First-principles data

formula & symmetry & system & theory & remark & result \\
\hline
MgTi$_2$Au$_3$ & P4/mmm & - & LDA+SOC & - & electronic DOS in a window of about ±0.2 eV centered on the Fermi energy 1.088 states/eV per atom; largest atomic spin magnetic moment 0.000 μB \\
Ca$_2$FeO$_2$F$_2$ & I4/mmm & - & PBEsol+SOC & - & electronic DOS in a window of about ±0.2 eV centered on the Fermi energy 0.318 states/eV per atom; largest atomic spin magnetic moment 2.878 μB; maximum on-site orbital magnetic moment (absolute value) 0.036 μB \\
AgGaSn$_2$ & P4/mmm & - & r2SCAN+rVV10+SOC & - & electronic DOS in a window of about ±0.2 eV centered on the Fermi energy 0.355 states/eV per atom \\
Sc$_4$N$_3$ & Pm$\bar{3}$m & - & SCAN+rVV10 & - & electronic DOS in a window of about ±0.2 eV centered on the Fermi energy 0.496 states/eV per atom \\
NiAlO$_3$ & R$\bar{3}$ & - & DFT (r2SCAN) & - & electronic DOS in a window of about ±0.2 eV centered on the Fermi energy 0.410 states/eV per atom; spin polarisation near the Fermi level 100 %; largest atomic spin magnetic moment 1.010 μB \\
TaW3CN3 & Pmm2 & - & DFT (LDA) & - & electronic DOS in a window of about ±0.2 eV centered on the Fermi energy 0.366 states/eV per atom \\
NbTa$_3$Si$_2$ & Fmm2 & with the lattice vectors of HfTa$_3$Si$_2$ & hybrid DFT (HSE06) & - & electronic DOS in a window of about ±0.2 eV centered on the Fermi energy 0.411 states/eV per atom \\
Zr$_2$TaC$_2$ & C2/c & with the lattice vectors of Ti$_2$TaC$_2$ & OFR2 & - & electronic DOS in a window of about ±0.2 eV centered on the Fermi energy 0.418 states/eV per atom \\
Zr$_2$W$_3$N$_5$ & P$\bar{6}$m2 & with the lattice vectors of Ti$_2$W$_3$N$_5$ & DFT (LDA) & - & electronic DOS in a window of about ±0.2 eV centered on the Fermi energy 0.287 states/eV per atom \\
rock salt scandium monoselenide & Fm$\bar{3}$m & - & DFT (PBEsol) & - & electronic DOS in a window of about ±0.2 eV centered on the Fermi energy 0.593 states/eV per atom; mean carrier speed at the Fermi energy 6.675 10⁵ m/s \\
RuCuGa$_2$ & P4/mmm & - & GAM & - & electronic DOS in a window of about ±0.2 eV centered on the Fermi energy 0.460 states/eV per atom; mean carrier speed at the Fermi energy 5.558 10⁵ m/s \\
MgTi & P$\bar{6}$m2 & - & HSE12 & - & electronic DOS in a window of about ±0.2 eV centered on the Fermi energy 0.383 states/eV per atom \\
Zr$_2$TiNbN$_4$ & I4/mmm & - & rev-vdW-DF2 & - & electronic DOS in a window of about ±0.2 eV centered on the Fermi energy 0.429 states/eV per atom \\
Sr2GaO4 & I4/mmm & on the lattice of Sr2AlO4 & DFT (r2SCAN) & doubtful: the average over energy may be far from the value at the Fermi level itself, and can even change the other way & electronic DOS in a window of about ±0.2 eV centered on the Fermi energy 1.348 states/eV per atom \\
LaIn$_2$Al & P4/mmm & - & DFT (r2SCAN) & - & electronic DOS in a window of about ±0.2 eV centered on the Fermi energy 0.487 states/eV per atom; Drude plasma energy ħω_p averaged over directions 5.898 eV; basal-plane Drude plasma energy ħω_p 6.046 eV; unscreened plasma frequency along c 5.591 eV; direction-averaged resistivity scaling figure of merit (ρ$_{0λ}$) 12.08 10⁻¹⁶ Ω m²; basal-plane ρλ 11.40 10⁻¹⁶ Ω m² \\
Mo$_2$Si & P$\bar{3}$m1 & - & DFT (r2SCAN) & - & electronic DOS in a window of about ±0.2 eV centered on the Fermi energy 0.601 states/eV per atom; mean carrier speed at the Fermi energy 5.838 10⁵ m/s; Drude plasma energy ħω_p averaged over directions 6.762 eV; basal-plane Drude plasma energy ħω_p 6.211 eV; unscreened plasma frequency along c 7.748 eV; direction-averaged resistivity scaling figure of merit (ρ$_{0λ}$) 7.721 10⁻¹⁶ Ω m² \\